Computed values

Q: What does r²SCAN give for a neutral Ru-site vacancy (VRu) in Al2CuPt2Ru in P-4m2, #115 (supercell size: 24 atoms)?
A: The density of states within about 0.4 eV of the Fermi energy is 0.672 states/eV per atom.

Q: What does HSE06 give for Al5Ga3P4As4 in Cm?
A: The mean separation ⟨d⟩ between gallium and its 4 closest neighbors is 2.470 Å and the mean separation ⟨d⟩ between aluminum and its 4 closest neighbors is 2.458 Å.

Q: What does vdW-DF-C09 give for a neutral Se vacancy (site 1 of 3) in a sheet of HfZrSSe3 (48-atom cell) (remark: doubtful: the moment doesn't fit the electron count, so bands are partly filled on this k-mesh)?
A: The net spin magnetization integrated over the cell is 0.633 μ_B and the maximum site-projected spin moment is 0.055 μ_B.

Task: estimate the GGA-PBEsol result for neutral antisite Cu on the Pt sublattice (CuPt) in Cu5Pt2Rh in I4/mmm, #139 (supercell size: 32 atoms, reference: pure elements).
Answer: formation enthalpy 0.3 eV